optB88-vdW run on HfTa2WO8 (P-1) (remark: doubtful: the cell and its end members may not have kept one structure) finished: enthalpy of mixing ΔH_mix from the C2/m end members HfW3O8 and HfTa3O8 = 13.04 meV atom⁻¹
PBE run on trigonal Hf2ZrC3 (P-3m1) finished: lattice parameter a = 3.301 angstrom, unit-cell edge length c = 8.085 angstrom, theoretical density = 10.54 g/cm3, average distance from each atom to its closest neighbor = 2.330 angstrom, shortest interatomic contact = 2.325 angstrom
PBE run on tetragonal Ni3Cu(100) surface (I4/mmm), d_slab = 3.5 Å finished: surface energy γ = 1.96 J m⁻²
PBE run on orthorhombic ordered Zr0.25Ti0.75O2(100) surface (Cmmm), d_slab = 9.7 Å (remark: doubtful: it includes the strain energy of another functional's geometry) finished: surface energy γ = 0.75 J m⁻²
rVV10 run on monoclinic ordered W0.5Mo0.5STe (Cm), Sb substitutional on Mo, site fraction 1/6 (remark: doubtful: the moment doesn't fit the electron count, so bands are partly filled on this k-mesh) finished: net magnetic moment of the simulation cell (spin only) = 0.791 μ_B, maximum local spin moment = 0.182 μ_B
r2SCAN run on orthorhombic TiWO5 (Pmn21) finished: calculated VBM–CBM gap = 1.48 eV
r2SCAN run on Ti3IrSi4 (Pm), Ga substituting for Si (site 1 of 4), 25% Ga (remark: doubtful: the average over energy may be far from the value at the Fermi level itself, and can even change the other way) finished: N(E) within ~0.4 eV of E_F = 0.482 states/eV per atom
LDA run on 2H-stannic sulfide, Al substitutional on Sn, doped at 1 in 9, biaxially strained by -1.2% in the (0001) plane finished: substitution energy E_sub = -0.94 eV
LDA run on monoclinic Bi2Sb4Te9 (C2/m), freestanding sheet, thickness 1 layer finished: ionisation energy = 5.22 eV
PET-OMat-S (machine-learned potential) run on cubic ordered Al0.75Ga0.25Sb (P-43m) finished: cell volume per atom = 30.2 Å³ per atom
PBE+rVV10L run on YMoSe3 (P3m1), sheet, 2 layers (remark: doubtful) finished: work function φ = 5.96 eV
WC run on CsSrBr3 (Pnma), (001) surface, 4.0 Å film finished: calculated VBM–CBM gap = 4.31 eV
PBE0@PBE run on rhombohedral NaBiTe2(11-20) surface (R3m), d_slab = 5.2 Å finished: electron affinity = 3.81 eV
optB88-vdW run on rhombohedral NbSSe (R3m) (remark: doubtful: it includes the strain energy of another functional's geometry) finished: formation energy from the elements = -1.05 eV atom⁻¹
rev-vdW-DF2 run on trigonal ordered WSe0.5Te1.5 (P3m1) finished: calculated maximum bandgap in the neighbourhood of the Fermi energy = 0.725 eV, calculated occupied-unoccupied gap = 0.725 eV
LDA run on cubic Zr4CN3 (Pm-3m) (remark: doubtful) finished: N(E) within ~0.4 eV of E_F = 0.297 states/eV per atom
vdW-DF2 run on B20 NiSi (P213), (001) surface, 4.5 Å film finished: work function φ = 4.71 eV; vs expt.: NiSi (Pnma): work function 4.84 eV
r2SCAN run on hexagonal WCr2P3(11-20) surface (P-6m2), d_slab = 9.3 Å (remark: doubtful) finished: N(E) within ~0.2 eV of E_F = 0.865 states/eV per atom
PBE run on rhombohedral ordered YSc0.5Al0.5N2 (R3m) finished: formation energy from the elements = -1.49 eV atom⁻¹
rVV10 run on 6R-calcium disilicide (R-3m) finished: N(E) within ~0.4 eV of E_F = 0.176 states/eV per atom
LDA run on tetragonal LiO4I (I41/a), freestanding sheet, 5L (remark: doubtful) finished: hole effective mass m_h* harmonically averaged over directions = 3.353 m₀
PBEsol run on Ge2Si (P3m1), under +4.5% of biaxial strain in the (0001) plane ({111} on the underlying cubic axes) finished: lattice parameter a = 4.138 angstrom, unit-cell edge length c = 9.517 angstrom
PBEsol run on hcp metallic silver(0001) surface, d_slab = 7.1 Å (remark: doubtful) finished: work function φ = 4.64 eV; vs expt.: Ag (phase not stated): work function 4.64 eV (one particular crystal face)
HSE06@PBE run on A-type Lu2O3 (P-3m1), (0001) surface, 5.7 Å film finished: electron affinity = 2.62 eV; vs expt.: Lu2O3 (Ia-3): electron affinity 2 eV